Computed values

crystal	space group	functional	remark	largest atomic magnetic moment [μB]	saturation magnetic polarisation Js [T]	E(lowest non-FM order) − E(FM) [meV per magnetic atom]
Cu₁₆Fe₈Si₇PSe₃₂	C2	DFT-r2SCAN	the magnetic order is undecided	3.28	0.00	-10